r²SCAN+U+rVV10 run on NbMoCl6 (#5) (remark: the magnetic order is undecided) finished: maximum magnetic moment on an individual atom = 2.04 Bohr magnetons, magnetization = 0.06 T
r²SCAN+rVV10 run on Al3O4F (#148) finished: total magnetic moment per atom = 0.0 μ_B/atom